Within r2SCAN meta-GGA, a dilute Ru solute in Hf2MoC3 [P-3m1] is found to have a heat of solution of Ru on C's site of 2.95 eV, a heat of solution of Ru on C's site at saturation of 2.99 eV and a change of volume by one atom of Ru on C's site of 14.9 Å³.